Computed values

diamond-cubic Ge [Fd-3m], Mn on Ge's site, at the measured lattice, charge -1, spin 2, about Cs symmetry, nucleus: Ge with 4 Ge at 2.43 to 2.46 Å, 4.01 Å from the atom with the most spin, mean of 2 alike by hybrid DFT (HSE06) (remark: the isotropic part lacks core polarization) → ⁷³Ge hyperfine principal value A_1 (ordered by increasing magnitude) -3.74 MHz, principal HFCC A(⁷³Ge), intermediate in magnitude -3.84 MHz, ⁷³Ge A-tensor eigenvalue of largest magnitude -4.22 MHz